Calculated properties

Q: What does HSE06 on r2SCAN geometries give for an O atom (bonded to 1 In, 1 Ga and 2 Zn; 2.53 Å from the defect) at interstitial H (charge -1; as H on metal; nearest metals In at 1.8 Å, In at 2.0 Å, Ga at 2.7 Å, Zn at 2.7 Å and Zn at 3.0 Å) in amorphous InGaZnO4 (remark: such values missed their lab check; a learned potential made the glass; usually not the lowest form at this charge; includes a lasting rearrangement of the glass)?
A: The ¹⁷O quadrupole coupling constant (C_Q) is -2.46 MHz.